Computed values

1. Ba4PdSn (space group #15): r2SCAN meta-GGA heat of formation -0.52 eV atom⁻¹
2. Ca2ScPd5Zn2 (space group #127): r2SCAN meta-GGA heat of formation -0.71 eV atom⁻¹
3. NaTlPuCl6 (space group P-31c): r²SCAN+U heat of formation -1.88 eV atom⁻¹
4. Zr4Cu (space group #87): r2SCAN meta-GGA heat of formation -0.01 eV atom⁻¹
5. HfNbAs (space group #62): r2SCAN meta-GGA heat of formation -0.89 eV atom⁻¹
6. MoPt6In (space group #123): r2SCAN meta-GGA heat of formation -0.36 eV atom⁻¹
7. Ag12Ga3Sn (space group #123): r2SCAN meta-GGA heat of formation 0.03 eV atom⁻¹
8. Ag2Zn5 (space group #12): r2SCAN meta-GGA heat of formation -0.01 eV atom⁻¹
9. Pt6GaSn (space group #121): r2SCAN meta-GGA heat of formation -0.42 eV atom⁻¹
10. MnPt3Te8 (space group #166): r²SCAN+rVV10 heat of formation -0.38 eV atom⁻¹
11. HgZrTeO6 (space group #163): r2SCAN meta-GGA heat of formation -1.73 eV atom⁻¹
12. NdRuSi3 (space group I4mm): r2SCAN meta-GGA heat of formation -0.71 eV atom⁻¹